Calculations on an H atom (neighbours In at 1.81 Å (which has 5 O), In at 2.13 Å (5 O); nearest O at 2.38 and 2.55 Å) at interstitial H (charge -1; as H on metal; nearest metals In at 1.8 Å, In at 2.1 Å, In at 2.8 Å, In at 3.1 Å and In at 3.2 Å) in amorphous In-Zn oxide (In:Zn = 5:1) with r²SCAN (remark: such values missed their lab check, which had only other elements; a learned potential made the glass; usually not the lowest form at this charge) yield a quadrupole coupling C_Q of ²H of 0.057 MHz and a field-gradient asymmetry η of 0.14.
With HSE06 on r2SCAN geometries, we obtain for an H atom (neighbours Zn at 1.59 Å (which has 3 O); nearest O at 2.59 and 2.66 Å) at interstitial H (charge -1; as H on metal; nearest metals Zn at 1.6 Å, Ga at 2.2 Å, Ga at 2.6 Å, Ga at 3.0 Å and Zn at 3.1 Å) in In-Ga-Zn oxide (amorphous, 1:1:4 metal atomic ratio) (remark: such values missed their lab check, which had only other elements; a learned potential made the glass; usually not the lowest form at this charge; includes a lasting rearrangement of the glass) a quadrupole coupling C_Q of ²H of 0.070 MHz and a field-gradient asymmetry η of 0.08.